Relaxed structures from a DFT study of Ni at the coincidence interface of Cu(111) with Al-terminated α-Al2O3(0001)

They can include metastable forms and reference structures, such as a clean host or a free molecule. Learned potentials proposed many of the starting structures, and made any amorphous part.

A slab (Al32Cu94NiO48), relaxed in r2SCAN with the first 29 atoms held:
175
Lattice="8.8491 2.1896 0 -6.3208 6.5688 0 0 0 36.88" pbc="T T F"
O 0.33 1.472 13.375
O -2.054 2.278 13.415
O 4.767 2.576 13.393
O 2.378 3.343 13.393
O -0.175 3.919 13.4
O -2.837 4.761 13.4
O 4.237 5.027 13.393
O -5.208 5.547 13.375
O 1.584 5.838 13.415
O -0.777 6.645 13.4
O -3.318 7.209 13.415
O 1.09 8.306 13.375
Al 1.89 1.812 13.943
Al 6.336 2.918 13.943
Al -1.263 5.108 13.944
Al 3.155 6.215 13.943
Cu -2.489 2.88 16.008
Cu 0.013 2.957 16.011
Cu -3.764 5.079 16.011
Cu 1.28 5.161 16.008
Cu -2.579 7.284 16.008
Cu -0.038 7.289 16.011
Cu 1.235 0.764 16.216
Cu 2.517 2.939 16.158
Cu 5.047 2.898 16.158
Cu 7.571 2.875 16.216
Cu 3.818 5.109 16.158
Cu 2.575 7.307 16.216
Cu -1.263 5.108 16.338
Al -3.159 3.283 6.5
Al 1.266 4.379 6.5
Al -6.319 6.568 6.5
Al -1.895 7.663 6.5
O -1.109 1.205 6.766
O 3.316 2.299 6.766
O 0.777 2.815 6.766
O -1.56 3.643 6.767
O 5.201 3.91 6.766
O -4.268 4.489 6.766
O 2.864 4.737 6.766
O 0.155 5.583 6.767
O -2.383 6.099 6.767
O -4.721 6.927 6.766
O 2.041 7.194 6.766
O -0.297 8.021 6.766
Al 1.898 1.824 7.717
Al 6.322 2.919 7.718
Al -1.263 5.108 7.72
Al 3.162 6.203 7.718
Al -0.631 2.554 7.954
Al 3.794 3.649 7.954
Al -3.791 5.838 7.954
Al 0.633 6.933 7.954
O 2.886 0.793 8.974
O 0.511 1.485 8.972
O 7.309 1.888 8.972
O 4.935 2.58 8.975
O 2.298 3.195 8.975
O -0.276 4.077 8.976
O 6.721 4.29 8.974
O -2.649 4.77 8.976
O 4.149 5.171 8.975
O 1.775 5.863 8.974
O -0.863 6.478 8.976
O 3.561 7.573 8.972
Al -3.159 3.284 9.879
Al 1.265 4.378 9.879
Al -6.319 6.568 9.873
Al -1.894 7.663 9.879
Al 1.899 1.825 10.303
Al 6.32 2.919 10.303
Al -1.263 5.108 10.305
Al 3.162 6.201 10.303
O -0.982 1.035 11.194
O 3.445 2.126 11.203
O 0.86 3.013 11.196
O -1.775 3.619 11.204
O 5.287 4.108 11.203
O -4.139 4.317 11.196
O 2.65 4.712 11.203
O 0.284 5.409 11.204
O -2.297 6.297 11.204
O -4.931 6.902 11.194
O 2.124 7.388 11.194
O -0.51 7.995 11.196
Al -0.633 2.554 12.204
Al 3.794 3.649 12.213
Al -3.79 5.84 12.204
Al 0.634 6.931 12.204
Al -6.319 6.568 12.437
Al 4.432 1.099 12.451
Al 1.266 4.37 12.451
Al 5.683 5.476 12.451
Cu -1.25 2.213 18.142
Cu -3.775 6.539 18.141
Cu 1.236 6.562 18.142
Cu 1.247 2.203 18.186
Cu 3.777 2.179 18.159
Cu 6.316 2.162 18.186
Cu -2.558 4.338 18.184
Cu 0.048 4.368 18.185
Cu 2.533 4.392 18.159
Cu 5.07 4.363 18.16
Cu -1.28 6.609 18.186
Cu 3.816 6.572 18.186
Cu 2.529 8.754 18.234
Cu 2.521 1.44 20.213
Cu -0.005 1.457 20.247
Cu 5.047 1.46 20.243
Cu -1.262 3.644 20.223
Cu 1.276 3.64 20.242
Cu 3.791 3.638 20.224
Cu 6.329 3.638 20.215
Cu -5.05 5.827 20.246
Cu -2.529 5.822 20.223
Cu -0.008 5.83 20.225
Cu 2.522 5.837 20.214
Cu 5.049 5.816 20.242
Cu 1.257 8.012 20.245
Cu 1.259 0.719 22.304
Cu -2.53 2.904 22.289
Cu -0.004 2.913 22.294
Cu 2.526 2.902 22.294
Cu 5.054 2.913 22.295
Cu 7.578 2.907 22.304
Cu -3.794 5.094 22.295
Cu -1.27 5.097 22.298
Cu 1.259 5.103 22.29
Cu 3.781 5.097 22.293
Cu -2.54 7.284 22.289
Cu -0.01 7.285 22.295
Cu 2.524 7.286 22.303
Cu -1.267 2.176 24.363
Cu 1.252 2.178 24.362
Cu 3.787 2.173 24.354
Cu 6.31 2.171 24.363
Cu -2.537 4.36 24.357
Cu -0.005 4.367 24.356
Cu 2.516 4.362 24.354
Cu 5.046 4.369 24.354
Cu -3.805 6.548 24.364
Cu -1.279 6.556 24.357
Cu 1.251 6.56 24.365
Cu 3.787 6.556 24.362
Cu 2.519 8.744 24.372
Cu -0.008 1.439 26.443
Cu 2.52 1.44 26.407
Cu 5.05 1.433 26.427
Cu -1.269 3.627 26.415
Cu 1.246 3.627 26.427
Cu 3.782 3.628 26.415
Cu 6.308 3.63 26.407
Cu -5.07 5.817 26.443
Cu -2.544 5.814 26.414
Cu -0.013 5.824 26.413
Cu 2.517 5.816 26.407
Cu 5.048 5.825 26.427
Cu 1.253 8.011 26.443
Ni -1.275 5.087 28.379
Cu 1.242 0.703 28.5
Cu 5.052 2.847 28.454
Cu -2.512 2.945 28.469
Cu -0.039 2.902 28.519
Cu 2.473 2.918 28.454
Cu 7.586 2.889 28.501
Cu -3.785 5.11 28.515
Cu 1.198 5.087 28.465
Cu 3.823 5.116 28.454
Cu -2.512 7.229 28.468
Cu 0.001 7.25 28.517
Cu 2.519 7.288 28.502
Cu 2.615 1.497 30.336
Cu 6.212 3.683 30.336
Cu 2.515 5.696 30.335
Cu 3.784 3.626 30.383

A slab (Al32Cu94NiO48, net moment 1 μB), relaxed in r2SCAN with the first 29 atoms held:
175
Lattice="8.8491 2.1896 0 -6.3208 6.5688 0 0 0 36.88" pbc="T T F"
O 0.33 1.472 13.375
O -2.054 2.278 13.415
O 4.767 2.576 13.393
O 2.378 3.343 13.393
O -0.175 3.919 13.4
O -2.837 4.761 13.4
O 4.237 5.027 13.393
O -5.208 5.547 13.375
O 1.584 5.838 13.415
O -0.777 6.645 13.4
O -3.318 7.209 13.415
O 1.09 8.306 13.375
Al 1.89 1.812 13.943
Al 6.336 2.918 13.943
Al -1.263 5.108 13.944
Al 3.155 6.215 13.943
Cu -2.489 2.88 16.008
Cu 0.013 2.957 16.011
Cu -3.764 5.079 16.011
Cu 1.28 5.161 16.008
Cu -2.579 7.284 16.008
Cu -0.038 7.289 16.011
Cu 1.235 0.764 16.216
Cu 2.517 2.939 16.158
Cu 5.047 2.898 16.158
Cu 7.571 2.875 16.216
Cu 3.818 5.109 16.158
Cu 2.575 7.307 16.216
Cu -1.263 5.108 16.338
Al -3.159 3.283 6.5
Al 1.266 4.379 6.5
Al -6.319 6.568 6.5
Al -1.895 7.663 6.5
O -1.109 1.205 6.766
O 3.316 2.299 6.766
O 0.777 2.815 6.766
O -1.56 3.643 6.767
O 5.201 3.909 6.766
O -4.268 4.489 6.766
O 2.864 4.737 6.766
O 0.155 5.583 6.767
O -2.383 6.099 6.767
O -4.721 6.927 6.766
O 2.041 7.194 6.766
O -0.297 8.021 6.766
Al 1.898 1.824 7.718
Al 6.322 2.919 7.718
Al -1.263 5.108 7.72
Al 3.162 6.203 7.718
Al -0.631 2.554 7.954
Al 3.794 3.649 7.954
Al -3.791 5.838 7.954
Al 0.633 6.933 7.954
O 2.886 0.793 8.974
O 0.511 1.485 8.972
O 7.309 1.888 8.972
O 4.935 2.58 8.975
O 2.298 3.195 8.975
O -0.276 4.077 8.976
O 6.721 4.29 8.974
O -2.649 4.77 8.976
O 4.149 5.171 8.975
O 1.775 5.863 8.974
O -0.863 6.478 8.976
O 3.561 7.573 8.972
Al -3.159 3.284 9.879
Al 1.265 4.378 9.879
Al -6.319 6.568 9.873
Al -1.894 7.663 9.879
Al 1.899 1.825 10.303
Al 6.32 2.919 10.303
Al -1.263 5.108 10.306
Al 3.162 6.201 10.303
O -0.982 1.035 11.194
O 3.445 2.126 11.203
O 0.86 3.013 11.196
O -1.775 3.619 11.204
O 5.287 4.108 11.203
O -4.139 4.317 11.196
O 2.65 4.712 11.203
O 0.284 5.409 11.204
O -2.297 6.297 11.204
O -4.931 6.902 11.194
O 2.124 7.388 11.194
O -0.51 7.995 11.196
Al -0.633 2.554 12.204
Al 3.794 3.649 12.213
Al -3.79 5.84 12.204
Al 0.635 6.931 12.204
Al -6.319 6.568 12.437
Al 4.432 1.099 12.451
Al 1.267 4.37 12.451
Al 5.683 5.476 12.451
Cu -1.25 2.211 18.143
Cu -3.775 6.538 18.141
Cu 1.235 6.562 18.142
Cu 1.247 2.202 18.185
Cu 3.777 2.178 18.158
Cu 6.316 2.162 18.185
Cu -2.558 4.337 18.184
Cu 0.047 4.367 18.184
Cu 2.532 4.391 18.159
Cu 5.07 4.362 18.16
Cu -1.28 6.608 18.186
Cu 3.816 6.57 18.186
Cu 2.529 8.754 18.234
Cu 2.522 1.438 20.212
Cu -0.004 1.456 20.247
Cu 5.046 1.458 20.242
Cu -1.262 3.642 20.224
Cu 1.275 3.639 20.241
Cu 3.791 3.637 20.222
Cu 6.329 3.637 20.215
Cu -5.05 5.824 20.245
Cu -2.529 5.821 20.224
Cu -0.008 5.828 20.225
Cu 2.52 5.835 20.214
Cu 5.05 5.815 20.242
Cu 1.256 8.011 20.245
Cu 1.259 0.715 22.303
Cu -2.53 2.902 22.291
Cu -0.005 2.911 22.296
Cu 2.525 2.899 22.29
Cu 5.053 2.909 22.292
Cu 7.578 2.906 22.303
Cu -3.793 5.091 22.297
Cu -1.271 5.094 22.302
Cu 1.257 5.1 22.292
Cu 3.78 5.095 22.29
Cu -2.539 7.28 22.291
Cu -0.012 7.281 22.295
Cu 2.522 7.283 22.302
Cu 2.516 4.358 24.35
Cu 5.045 4.366 24.349
Cu -1.267 2.174 24.365
Cu 1.251 2.173 24.358
Cu 3.786 2.17 24.35
Cu 6.309 2.168 24.358
Cu -2.535 4.358 24.366
Cu -0.009 4.364 24.365
Cu -3.805 6.545 24.366
Cu -1.28 6.551 24.365
Cu 1.249 6.557 24.363
Cu 3.786 6.552 24.359
Cu 2.518 8.74 24.369
Cu -0.007 1.432 26.441
Cu 2.517 1.437 26.405
Cu 5.048 1.43 26.424
Cu -1.268 3.62 26.431
Cu 1.247 3.622 26.423
Cu 3.781 3.622 26.407
Cu 6.307 3.624 26.401
Cu -5.072 5.813 26.439
Cu -2.549 5.808 26.427
Cu -0.016 5.823 26.424
Cu 2.514 5.814 26.396
Cu 5.049 5.819 26.424
Cu 1.252 8.007 26.437
Cu 5.05 2.845 28.449
Cu 3.814 5.105 28.433
Cu 1.246 0.7 28.505
Cu -2.528 2.915 28.472
Cu -0.034 2.879 28.517
Cu 2.475 2.92 28.458
Cu 7.589 2.881 28.491
Cu -3.813 5.097 28.524
Cu -1.284 5.079 28.465
Cu 1.205 5.08 28.455
Cu -2.524 7.238 28.46
Cu 0.008 7.261 28.52
Cu 2.518 7.287 28.498
Cu 2.624 1.507 30.341
Cu 6.232 3.634 30.34
Ni 2.529 5.692 30.309
Cu 3.803 3.638 30.383

A slab (Al32Cu95NiO48, net moment 0.7 μB), relaxed in r2SCAN with the first 29 atoms held:
176
Lattice="8.8491 2.1896 0 -6.3208 6.5688 0 0 0 36.88" pbc="T T F"
O 0.33 1.472 13.375
O -2.054 2.278 13.415
O 4.767 2.576 13.393
O 2.378 3.343 13.393
O -0.175 3.919 13.4
O -2.837 4.761 13.4
O 4.237 5.027 13.393
O -5.208 5.547 13.375
O 1.584 5.838 13.415
O -0.777 6.645 13.4
O -3.318 7.209 13.415
O 1.09 8.306 13.375
Al 1.89 1.812 13.943
Al 6.336 2.918 13.943
Al -1.263 5.108 13.944
Al 3.155 6.215 13.943
Cu -2.489 2.88 16.008
Cu 0.013 2.957 16.011
Cu -3.764 5.079 16.011
Cu 1.28 5.161 16.008
Cu -2.579 7.284 16.008
Cu -0.038 7.289 16.011
Cu 1.235 0.764 16.216
Cu 2.517 2.939 16.158
Cu 5.047 2.898 16.158
Cu 7.571 2.875 16.216
Cu 3.818 5.109 16.158
Cu 2.575 7.307 16.216
Cu -1.263 5.108 16.338
Al -3.159 3.283 6.5
Al 1.266 4.379 6.5
Al -6.319 6.568 6.5
Al -1.895 7.663 6.5
O -1.109 1.205 6.766
O 3.316 2.3 6.766
O 0.777 2.815 6.766
O -1.56 3.643 6.767
O 5.201 3.91 6.766
O -4.268 4.489 6.766
O 2.864 4.737 6.766
O 0.155 5.583 6.767
O -2.383 6.099 6.767
O -4.72 6.927 6.766
O 2.041 7.194 6.766
O -0.297 8.021 6.766
Al 1.898 1.824 7.718
Al 6.322 2.919 7.717
Al -1.263 5.108 7.72
Al 3.162 6.203 7.717
Al -0.631 2.554 7.954
Al 3.794 3.649 7.954
Al -3.791 5.838 7.954
Al 0.633 6.933 7.954
O 2.886 0.793 8.974
O 0.512 1.485 8.972
O 7.309 1.888 8.972
O 4.935 2.58 8.975
O 2.298 3.195 8.975
O -0.276 4.077 8.976
O 6.721 4.29 8.974
O -2.649 4.77 8.976
O 4.149 5.171 8.974
O 1.775 5.863 8.974
O -0.863 6.478 8.976
O 3.561 7.573 8.971
Al -3.159 3.284 9.879
Al 1.265 4.378 9.879
Al -6.319 6.568 9.873
Al -1.894 7.663 9.879
Al 1.899 1.825 10.303
Al 6.321 2.919 10.303
Al -1.263 5.108 10.305
Al 3.162 6.201 10.303
O -0.982 1.035 11.194
O 3.445 2.126 11.204
O 0.86 3.013 11.196
O -1.775 3.619 11.204
O 5.287 4.108 11.203
O -4.139 4.317 11.196
O 2.65 4.712 11.203
O 0.284 5.409 11.204
O -2.296 6.297 11.204
O -4.931 6.902 11.194
O 2.124 7.389 11.194
O -0.51 7.995 11.196
Al -0.633 2.554 12.204
Al 3.794 3.649 12.213
Al -3.79 5.84 12.204
Al 0.635 6.931 12.204
Al -6.319 6.568 12.437
Al 4.432 1.099 12.451
Al 1.267 4.37 12.451
Al 5.683 5.476 12.451
Cu -1.251 2.211 18.143
Cu -3.776 6.538 18.141
Cu 1.234 6.561 18.143
Cu 1.247 2.201 18.186
Cu 3.776 2.177 18.157
Cu 6.315 2.161 18.184
Cu -2.559 4.336 18.184
Cu 0.046 4.366 18.185
Cu 2.531 4.391 18.158
Cu 5.07 4.362 18.16
Cu -1.28 6.607 18.186
Cu 3.815 6.57 18.186
Cu 2.528 8.753 18.234
Cu 2.52 1.437 20.214
Cu -0.006 1.454 20.246
Cu 5.044 1.457 20.242
Cu -1.264 3.642 20.225
Cu 1.273 3.638 20.241
Cu 3.789 3.637 20.22
Cu 6.328 3.636 20.215
Cu -5.052 5.823 20.247
Cu -2.531 5.82 20.223
Cu -0.01 5.827 20.226
Cu 2.519 5.834 20.215
Cu 5.048 5.814 20.242
Cu 1.255 8.011 20.243
Cu 1.257 0.714 22.303
Cu -2.532 2.901 22.291
Cu -0.007 2.909 22.296
Cu 2.523 2.899 22.289
Cu 5.051 2.909 22.291
Cu 7.577 2.903 22.305
Cu -3.795 5.088 22.299
Cu -1.274 5.092 22.302
Cu 1.254 5.097 22.292
Cu 3.778 5.092 22.291
Cu -2.541 7.277 22.292
Cu -0.015 7.28 22.293
Cu 2.519 7.282 22.3
Cu 3.782 2.17 24.346
Cu -1.268 2.174 24.365
Cu 1.25 2.172 24.361
Cu 6.308 2.166 24.355
Cu -2.54 4.351 24.369
Cu -0.013 4.362 24.363
Cu 2.511 4.357 24.353
Cu 5.043 4.363 24.35
Cu -3.809 6.542 24.366
Cu -1.282 6.546 24.366
Cu 3.782 6.549 24.359
Cu 1.244 6.554 24.36
Cu 2.518 8.737 24.371
Cu -0.011 1.429 26.437
Cu 2.516 1.432 26.407
Cu 5.043 1.426 26.412
Cu -1.27 3.623 26.439
Cu 1.239 3.62 26.424
Cu 3.77 3.624 26.406
Cu 6.313 3.626 26.394
Cu -5.075 5.805 26.442
Cu -2.55 5.799 26.424
Cu -0.018 5.818 26.429
Cu 2.506 5.813 26.4
Cu 5.04 5.811 26.43
Cu 1.247 8.002 26.439
Cu 5.056 2.888 28.398
Cu 1.237 0.687 28.494
Cu -2.527 2.915 28.477
Cu -0.037 2.869 28.531
Cu 2.458 2.913 28.459
Cu 7.597 2.877 28.501
Cu -3.813 5.089 28.515
Cu -1.283 5.073 28.498
Cu 1.208 5.07 28.46
Cu 3.799 5.106 28.455
Cu -2.539 7.221 28.457
Cu 0.009 7.246 28.535
Cu 2.511 7.272 28.499
Cu 2.491 5.684 30.346
Cu 2.576 1.473 30.37
Ni 4.979 1.527 30.364
Cu 3.782 3.625 30.411
Cu 6.235 3.584 30.368

A slab (Al32Cu95O48), relaxed in r2SCAN with the first 29 atoms held:
175
Lattice="8.8491 2.1896 0 -6.3208 6.5688 0 0 0 36.88" pbc="T T F"
O 0.33 1.472 13.375
O -2.054 2.278 13.415
O 4.767 2.576 13.393
O 2.378 3.343 13.393
O -0.175 3.919 13.4
O -2.837 4.761 13.4
O 4.237 5.027 13.393
O -5.208 5.547 13.375
O 1.584 5.838 13.415
O -0.777 6.645 13.4
O -3.318 7.209 13.415
O 1.09 8.306 13.375
Al 1.89 1.812 13.943
Al 6.336 2.918 13.943
Al -1.263 5.108 13.944
Al 3.155 6.215 13.943
Cu -2.489 2.88 16.008
Cu 0.013 2.957 16.011
Cu -3.764 5.079 16.011
Cu 1.28 5.161 16.008
Cu -2.579 7.284 16.008
Cu -0.038 7.289 16.011
Cu 1.235 0.764 16.216
Cu 2.517 2.939 16.158
Cu 5.047 2.898 16.158
Cu 7.571 2.875 16.216
Cu 3.818 5.109 16.158
Cu 2.575 7.307 16.216
Cu -1.263 5.108 16.338
Al -3.159 3.283 6.5
Al 1.266 4.379 6.5
Al -6.319 6.568 6.5
Al -1.895 7.663 6.5
O -1.109 1.205 6.766
O 3.316 2.299 6.766
O 0.777 2.815 6.766
O -1.56 3.643 6.767
O 5.201 3.909 6.766
O -4.268 4.489 6.766
O 2.864 4.737 6.766
O 0.155 5.583 6.767
O -2.383 6.099 6.767
O -4.721 6.927 6.766
O 2.041 7.194 6.766
O -0.297 8.021 6.766
Al 1.898 1.824 7.718
Al 6.322 2.919 7.718
Al -1.263 5.108 7.72
Al 3.162 6.203 7.718
Al -0.631 2.554 7.954
Al 3.794 3.649 7.954
Al -3.791 5.838 7.954
Al 0.633 6.933 7.954
O 2.886 0.793 8.974
O 0.511 1.485 8.972
O 7.309 1.888 8.972
O 4.935 2.58 8.975
O 2.298 3.195 8.975
O -0.276 4.077 8.976
O 6.721 4.29 8.974
O -2.649 4.77 8.976
O 4.149 5.171 8.975
O 1.775 5.863 8.974
O -0.863 6.478 8.976
O 3.561 7.573 8.972
Al -3.159 3.284 9.879
Al 1.265 4.378 9.879
Al -6.319 6.568 9.873
Al -1.894 7.663 9.879
Al 1.899 1.825 10.303
Al 6.32 2.919 10.303
Al -1.263 5.108 10.305
Al 3.162 6.201 10.303
O -0.982 1.035 11.194
O 3.445 2.126 11.203
O 0.86 3.013 11.196
O -1.775 3.619 11.204
O 5.287 4.108 11.203
O -4.139 4.317 11.196
O 2.65 4.712 11.203
O 0.284 5.409 11.204
O -2.297 6.297 11.204
O -4.931 6.902 11.194
O 2.124 7.388 11.194
O -0.51 7.995 11.196
Al -0.633 2.554 12.204
Al 3.794 3.649 12.213
Al -3.79 5.84 12.204
Al 0.635 6.931 12.204
Al -6.319 6.568 12.437
Al 4.432 1.099 12.451
Al 1.267 4.37 12.451
Al 5.683 5.476 12.451
Cu -1.252 2.211 18.143
Cu -3.777 6.537 18.142
Cu 1.233 6.561 18.142
Cu 1.245 2.201 18.185
Cu 3.775 2.178 18.158
Cu 6.314 2.161 18.185
Cu -2.56 4.337 18.184
Cu 0.045 4.367 18.185
Cu 2.53 4.391 18.159
Cu 5.068 4.361 18.16
Cu -1.282 6.607 18.187
Cu 3.814 6.57 18.186
Cu 2.527 8.753 18.234
Cu 2.518 1.437 20.213
Cu -0.008 1.455 20.247
Cu 5.043 1.457 20.243
Cu -1.266 3.641 20.224
Cu 1.271 3.637 20.242
Cu 3.787 3.636 20.222
Cu 6.325 3.636 20.215
Cu -5.054 5.823 20.246
Cu -2.533 5.82 20.224
Cu -0.012 5.827 20.226
Cu 2.517 5.834 20.214
Cu 5.045 5.814 20.241
Cu 1.252 8.01 20.245
Cu 1.253 0.714 22.302
Cu -2.536 2.901 22.291
Cu -0.011 2.91 22.295
Cu 2.52 2.897 22.291
Cu 5.048 2.908 22.292
Cu 7.572 2.904 22.303
Cu -3.799 5.089 22.297
Cu -1.277 5.093 22.302
Cu 1.251 5.098 22.292
Cu 3.775 5.093 22.291
Cu -2.545 7.278 22.292
Cu -0.018 7.28 22.296
Cu 2.516 7.281 22.302
Cu -1.275 2.172 24.363
Cu 1.243 2.173 24.358
Cu 3.779 2.169 24.351
Cu 6.302 2.166 24.36
Cu -2.544 4.356 24.367
Cu -0.016 4.363 24.365
Cu 2.508 4.357 24.351
Cu 5.037 4.364 24.352
Cu -3.813 6.542 24.364
Cu -1.287 6.549 24.367
Cu 3.778 6.55 24.359
Cu 1.242 6.555 24.365
Cu 2.51 8.738 24.369
Cu -0.019 1.431 26.438
Cu 2.507 1.433 26.4
Cu 5.038 1.427 26.426
Cu -1.278 3.619 26.427
Cu 1.237 3.62 26.424
Cu 3.771 3.621 26.412
Cu 6.298 3.621 26.4
Cu -5.083 5.809 26.438
Cu -2.557 5.807 26.427
Cu -0.023 5.82 26.425
Cu 2.507 5.811 26.401
Cu 5.037 5.816 26.427
Cu 1.243 8.005 26.439
Cu 5.041 2.845 28.448
Cu 2.464 2.904 28.449
Cu 1.227 0.69 28.493
Cu -2.534 2.919 28.464
Cu -0.042 2.877 28.517
Cu 7.574 2.881 28.498
Cu -3.816 5.1 28.515
Cu -1.288 5.079 28.466
Cu 1.205 5.077 28.46
Cu 3.806 5.104 28.451
Cu -2.535 7.24 28.466
Cu -0.004 7.257 28.516
Cu 2.505 7.278 28.5
Cu 2.575 1.49 30.338
Cu 6.201 3.66 30.338
Cu 2.512 5.692 30.337
Cu 3.769 3.609 30.379
